First-principles data

[DFT (r2SCAN)] L12 Au₃Cu, Pd_Cu defect, 25% Pd doping: lattice constant a = 4.027 Å, mean distance from the doped site to its 12 nearest neighbours = 2.870 Å, change in volume per atom = 1.201 %
[DFT (PBEsol)] calcium manganese fluoride (CaMnF₆) in C2/m, (100) facet, film thickness 7.8 Å: magnetic moment = 0.38 μB/atom
[DFT (r2SCAN)] Mg-Sc-Cu compound MgScCu₄ in F4̄3m, Sc_Mg× defect, 48 atoms/cell: density of states within about 0.4 eV of the Fermi level = 0.519 states/eV per atom
[SevenNet-l3i5+D3(BJ) (machine-learned potential)] Ti3SiO8 in P3m1: volume = 22.6 Å³/atom
[hybrid DFT (HSE06)] SrSc4Zn5 in P4/mmm, (110) surface, 9.6 Å film: computed band gap = 0.00 eV
[HISS] Ti5Ru4Al in P4/mmm, (110) surface, 8.7 Å film: density of states within about 0.2 eV of the Fermi level = 0.515 states/eV per atom
[HSE12s] Rh-Cu compound RhCu₅ in R32, V_Rh× defect, 24 atoms/cell: density of states within about 0.4 eV of the Fermi level = 0.272 states/eV per atom
[DFT (r2SCAN)] silver mercury indium sulfide (AgHg₂InS₄) in Cm, Cu_Hg defect (site 1 of 2), site fraction 1/8: lattice constant a = 15.20 Å, lattice constant b = 4.073 Å, lattice constant c = 7.173 Å, mean distance from the doped site to its 4 nearest neighbours = 2.316 Å, change in volume per atom = -2.761 %
[hybrid DFT (HSE06)] zirconium cobalt silicide (Zr₃CoSi₂) in Pnma, (001) facet, film thickness 10.3 Å: density of states within about 0.2 eV of the Fermi level = 0.557 states/eV per atom
[DFT (r2SCAN)] Ti-Ta compound Ti₃Ta in Imm2, (100) facet, film thickness 5.6 Å: density of states within about 0.2 eV of the Fermi level = 1.410 states/eV per atom
[hybrid DFT (HSE06)] Pt-Au compound Pt₂Au in P3̄m1, (0001) facet, film thickness 20.9 Å: computed band gap = 0.00 eV
[SevenNet-l3i5 (machine-learned potential)] Ni (0001) in R3̄m, film thickness 12.0 Å: surface energy = 1.94 J/m2 [experiment: Ni (Fm-3m): mean surface energy = 2.28 J/m² (solid-vapor surface)]